First-principles data

With harmonic transition-state theory on r2SCAN+rVV10//rev-vdW-DF2, we obtain for the reaction Zr(CH3)2Cp2* + H* → Zr(CH3)2(Cp)* + CpH* on Si-terminated ZrSi2(021) (axes c < a < b) (remark: the same calculation in rev-vdW-DF2 missed its lab check on barriers; the saddle is only one stage's, and another may be higher; a much lower path may exist; DFT didn't follow the whole path) a log10 of the forward rate constant in s⁻¹ at 200 °C, per site at unit coverages of -14.2, a log10 of the forward rate constant in s⁻¹ at 300 °C, per site at unit coverages of -9.4, a log10 of the forward rate constant in s⁻¹ at 400 °C, per site at unit coverages of -6.0 and a common logarithm of the rate constant of the back reaction in s⁻¹ per site, at 300 °C and unit coverages of -11.5. With harmonic transition-state theory on r2SCAN+rVV10//rev-vdW-DF2, we obtain for the reaction Ru(acac)2(CO)2* → Ru(acac)2(CO)* + CO* on Al/Ru-terminated RuAl(110) (acac: acetylacetonate) (remark: the same calculation in rev-vdW-DF2 missed its lab check on barriers; the slab's lower magnetic state isn't used) a log10 k_fwd (s⁻¹) at 200 °C of 7.6, a log10 k_fwd (s⁻¹) at 300 °C of 8.7, a log10 k_fwd (s⁻¹) at 400 °C of 9.5, a common logarithm of the rate constant of the back reaction in s⁻¹ per site, at 300 °C and unit coverages of -4.2 and a log10 of the reaction probability per gas-surface collision at 300 °C of 0.0. Calculations on dissociation of adsorbed SiH2Cl2 into SiHCl2* and H* on Si-terminated Mo3Si(110) bearing 3.0 CO per nm² (1.35 nm² cell) with harmonic transition-state theory on RPBE//rev-vdW-DF2 (remark: an adsorbed state may be short-lived; it may split as it lands) yield a log10 k_fwd (s⁻¹) at 200 °C of 11.1, a log10 k_fwd (s⁻¹) at 300 °C of 11.5 and a log10 k_fwd (s⁻¹) at 400 °C of 11.8. Calculations on the surface step H2O* + I* → HI* + OH* on the Mo/Si-terminated (110) surface of tetragonal MoSi2 with harmonic transition-state theory on RPBE//rev-vdW-DF2 yield a log10 of the forward rate constant in s⁻¹ at 200 °C, per site at unit coverages of 1.6, a log10 of the forward rate constant in s⁻¹ at 300 °C, per site at unit coverages of 3.3, a log10 of the forward rate constant in s⁻¹ at 400 °C, per site at unit coverages of 4.5 and a common logarithm of the rate constant of the back reaction in s⁻¹ per site, at 300 °C and unit coverages of 11.4. With harmonic transition-state theory on optB88-vdW//rev-vdW-DF2, we obtain for the reaction CH3OH* → CH2OH* + H* on Ru(0001) precovered with 1.9 (MeCp) per nm² (1.59 nm² cell) (remark: the same calculation in rev-vdW-DF2 missed its lab check on clean surfaces' barriers) a log10 k_fwd (s⁻¹) at 200 °C of 5.4, a log10 k_fwd (s⁻¹) at 300 °C of 6.5, a log10 k_fwd (s⁻¹) at 400 °C of 7.3 and a common logarithm of the rate constant of the back reaction in s⁻¹ per site, at 300 °C and unit coverages of 4.5. Calculations on the reaction Ir(hfac)* → Ir* + hfac* on Ir(100) (hfac: hexafluoroacetylacetonate) with harmonic transition-state theory on rev-vdW-DF2 (remark: this method missed its lab check on barriers; an earlier saddle may be higher; no saddle was found on the path) yield a log10 k_fwd (s⁻¹) at 200 °C of 5.4, a log10 k_fwd (s⁻¹) at 300 °C of 6.9, a log10 k_fwd (s⁻¹) at 400 °C of 8.0 and a common logarithm of the rate constant of the back reaction in s⁻¹ per site, at 300 °C and unit coverages of 5.2. Calculations on the reaction Ni(CH2CHCH2)(Cp)* → Ni(cyclo[CCHCHCHCH])(CH2CHCH2)* + H* on Ni/Si-terminated NiSi(111) precovered with 1.9 (Cp) per nm² (1.54 nm² cell) with harmonic transition-state theory on rev-vdW-DF2 (remark: this method missed its lab check on clean surfaces' barriers; may be too fast, as any rise to the separated fragments isn't counted) yield a log10 k_fwd (s⁻¹) at 200 °C of 1.7, a log10 k_fwd (s⁻¹) at 300 °C of 3.8, a log10 k_fwd (s⁻¹) at 400 °C of 5.3 and a log₁₀ of the reaction probability per gas-surface collision at 300 °C, without blocking by the layer of 0.0. Calculations on the reaction Si2H6* → SiH3SiH2* + H* on Si-terminated C54-TiSi2(111) precovered with 1.7 C6H6 per nm² (1.82 nm² cell) with harmonic transition-state theory on rev-vdW-DF2 (remark: this method missed its lab check on clean surfaces' barriers; an adsorbed state may be short-lived; it may split as it lands) yield a log10 k_fwd (s⁻¹) at 200 °C of 11.2, a log10 k_fwd (s⁻¹) at 300 °C of 11.5 and a log10 k_fwd (s⁻¹) at 400 °C of 11.6. With harmonic transition-state theory on rev-vdW-DF2, we obtain for the H2O2* → 2 OH* step on Rh(111) bearing an adlayer of 3.0 PF3/nm² (1.01 nm² cell) (remark: this method missed its lab check on clean surfaces' barriers) a log10 k_fwd (s⁻¹) at 200 °C of 11.4, a log10 k_fwd (s⁻¹) at 300 °C of 11.6, a log10 k_fwd (s⁻¹) at 400 °C of 11.7 and a common logarithm of the rate constant of the back reaction in s⁻¹ per site, at 300 °C and unit coverages of -12.2. Calculations on Si2Cl6* → 2 SiCl3* over I-covered, Si-terminated TaSi2(10-12) at an I density of 5.2 nm⁻² (1.53 nm² cell) with harmonic transition-state theory on rev-vdW-DF2 (remark: this method missed its lab check on clean surfaces' barriers; only an estimate, as no saddle converged; may be too fast, as any rise to the separated fragments isn't counted) yield a log10 k_fwd (s⁻¹) at 200 °C of -9.0, a log10 k_fwd (s⁻¹) at 300 °C of -4.9, a log10 k_fwd (s⁻¹) at 400 °C of -2.0 and a log₁₀ of the reaction probability per gas-surface collision at 300 °C, without blocking by the layer of -17.3. With harmonic transition-state theory on optB88-vdW//rev-vdW-DF2, we obtain for the reaction CHCHC* → CHC* + CH* on Si-terminated Mo5Si3(110) (remark: the same calculation in rev-vdW-DF2 missed its lab check on barriers) a log10 k_fwd (s⁻¹) at 200 °C of 4.7, a log10 k_fwd (s⁻¹) at 300 °C of 6.2, a log10 k_fwd (s⁻¹) at 400 °C of 7.2 and a common logarithm of the rate constant of the back reaction in s⁻¹ per site, at 300 °C and unit coverages of 5.1. Calculations on the formation of CoCl* and Cl* from CoCl2* on the Co/Si-terminated CoSi(100) slab with H preadsorbed at an areal density of 15.4 nm⁻² (1.17 nm² cell) with harmonic transition-state theory on rev-vdW-DF2 (remark: this method missed its lab check on clean surfaces' barriers; the barrier may be too high, as the path starts above the reactants' lowest state) yield a log10 k_fwd (s⁻¹) at 200 °C of 3.0, a log10 k_fwd (s⁻¹) at 300 °C of 4.8, a log10 k_fwd (s⁻¹) at 400 °C of 6.0 and a log₁₀ of the reaction probability per gas-surface collision at 300 °C, without blocking by the layer of 0.0.